## hexagonal LaGa2 (P6/mmm)
DFT-r2SCAN results
density of states within about 0.2 eV of the Fermi level: 0.453 states/eV per atom
mean Fermi velocity: 5.265 10⁵ m/s